Q: What does r2SCAN meta-GGA give for Fe2 Ge1 P1 Y1 (space group I4mm, tetragonal) (remark: metallic, and in good metals electrons carry most of the heat)?
A: The κph,min is 1.0 W/(m·K).